Q: What does GLLB-SC give for InGa5N6 (Cm) (+3% uniaxial strain along [100])?
A: The directional harmonic mean hole mass ⟨1/mh*⟩⁻¹ is 0.480 m₀.

Task: estimate the r2SCAN meta-GGA result for ordered CuI0.25Cl0.75 (P-43m, #215).
Answer: directional harmonic mean hole mass ⟨1/mh*⟩⁻¹ 0.850 m₀

Task: estimate the PBE+U result for barium strontium titanium oxide (BaSrTi2O6) (R3m, #160) ((0001)-plane biaxial strain: +1%).
Answer: directional harmonic mean hole mass ⟨1/mh*⟩⁻¹ 1.242 m₀

Task: estimate the PBE+D3(BJ) result for Rb2SeCl3I3 (R3m) (at 2 GPa).
Answer: directional harmonic mean hole mass ⟨1/mh*⟩⁻¹ 0.882 m₀

Task: estimate the DFT-LDA result for cubic SrF2 (remark: doubtful).
Answer: directional harmonic mean hole mass ⟨1/mh*⟩⁻¹ 2.024 m₀

Q: What does TPSS give for magnesium tin oxide (MgSn5O6) (Pm, #6) (at 2.5 GPa)?
A: The directional harmonic mean hole mass ⟨1/mh*⟩⁻¹ is 0.779 m₀.

Q: What does r2SCAN meta-GGA give for SiC (P3m1, #156) ((10-10)-plane biaxial strain: +3%)?
A: The directional harmonic mean hole mass ⟨1/mh*⟩⁻¹ is 0.540 m₀.
Experiment gives unstrained SiC (phase not stated) a hole mass of 1 m_e (mean value).

Task: estimate the rev-vdW-DF2 result for NbOCl3 (P-421m, #113) (+1.2% [100] uniaxial strain) (remark: doubtful).
Answer: directional harmonic mean hole mass ⟨1/mh*⟩⁻¹ 2.315 m₀